DFT results

| compound | space group | theory | theoretical electronic band gap [eV] |
|---|---|---|---|
| cubic double perovskite Ba2ZnWO6 | - | DFT-HSE06 | 4.6 |
| CsGaP | #71 | DFT-HSE06 | 0.2 |
| Hf3Cd3O | Fd-3m | r2SCAN+rVV10 | 0.0 |
| Ga2SiSe | #122 | evGW0 | 2.0 |
| beta-VTeO4 | - | r2SCAN+U | 2.1 |
| PbGe2O6 | #136 | DFT-r2SCAN | 0.7 |
| Zn4TeSe2S | #82 | HSE06+D3 | 2.4 |
| ZrVO4 | P2/c | r2SCAN+U+rVV10 | 1.4 |
| Ag2PbSe3 | #9 | DFT-HSE06 | 0.0 |
| cubic perovskite RbGeI3 | - | G0W0 with spin-orbit coupling | 0.7 |
| SrPb3S4 | #221 | G0W0 with spin-orbit coupling | 0.6 |
| YbIG (Yb3Fe5O12) | - | DFT-HSE06 | 3.2 |